With r²SCAN, we obtain for breithauptite (NiSb) (ε_biax = -1% in the (0001) plane) a strain normal to the (0001) plane of 0.857 %.
Calculations on hexagonal InN (ε_biax = +2% in the (0001) plane) with GGA-PBEsol yield a strain normal to the (0001) plane of -1.645 %.
With LDA, we obtain for Li2NbOsO6 (R3) (-1.2% biaxial strain in the (0001) plane) a strain normal to the (0001) plane of 1.029 %.
Calculations on molybdenum cobalt nickel phosphide (Mo2CoNiP2) (P-62m) (ε_biax = +0.5% in the (0001) plane) with GGA-PBE yield a strain normal to the (0001) plane of -0.462 %.
With rev-vdW-DF2, we obtain for niobium tungsten sulfide (NbWS4) (P-6m2) (ε_biax = -0.8% in the (0001) plane) a strain normal to the (0001) plane of 0.236 %.
With GGA-PBE, we obtain for NiAs2O6 (P-31m) (ε_biax = +2% in the (0001) plane) a strain normal to the (0001) plane of -1.265 %.
With r2SCAN+D3(BJ), we obtain for β-ZrNCl (ε_biax = -3% in the (0001) plane) a strain normal to the (0001) plane of 2.255 %.
With GGA-PBEsol, we obtain for YNi5 (P6/mmm) (+1% biaxial strain in the (0001) plane) a strain normal to the (0001) plane of -0.649 %.
Calculations on CdHgSTe (P3m1) (ε_biax = -1% in the (0001) plane) with GGA-PBEsol yield a strain normal to the (0001) plane of 0.817 %.
Calculations on Ge3Si (P3m1) (-1.5% biaxial strain in the (0001) plane) with GGA-PBE yield a strain normal to the (0001) plane of 0.456 %.
Calculations on β-Si3N4 (P63/m) (+2.4% biaxial strain in the (0001) plane) with GGA-PBEsol yield a strain normal to the (0001) plane of -0.890 %.
With GGA-PBE, we obtain for beta-Ge3N4 (P63/m) (+1% biaxial strain in the (0001) plane) a strain normal to the (0001) plane of -0.438 %.
With GGA-PBE, we obtain for ordered MgSe0.25Te0.75 (P3m1) (ε_biax = +1% in the (0001) plane) a strain normal to the (0001) plane of -0.864 %.
Calculations on zirconium titanium niobium nitride (Zr2Ti4NbN7) (R-3m) (ε_biax = +0.5% in the (0001) plane) with GGA-PBE yield a strain normal to the (0001) plane of -0.408 %.
With PBE+D3(BJ), we obtain for ordered In0.25Ga0.75Te (P3m1) (ε_biax = +1.5% in the (0001) plane) a strain normal to the (0001) plane of -0.884 %.
With GGA-PBE, we obtain for CaCu5-type LaCo5 (ε_biax = -2% in the (0001) plane) a strain normal to the (0001) plane of 1.936 %.